{"compound": "Nb solute at the bcc Mo Σ5 (001) twist grain boundary", "system": "one solute atom per 0.99 nm²", "method": "DFT (PBEsol)", "remark": "the same calculation in r2SCAN missed its lab check", "segregation energy at the most stable site, relative to a substitutional site in bulk Mo (negative = favorable segregation) [eV]": -0.11}
{"compound": "wurtzite GaN with 8.33% Sb on the cation sublattice", "system": "stress-free, one quasi-random Ga44Sb4N48 cell, single domain", "method": "hybrid DFT (HSE06)", "remark": "the same calculation in r2SCAN+rVV10 missed its lab check", "d33 [pm/V]": 0.8, "d31 [pm/V]": -0.3, "d15 [pm/V]": -3.0, "effective piezoelectric coefficient d33,f of a clamped film along c [pm/V]": 0.60}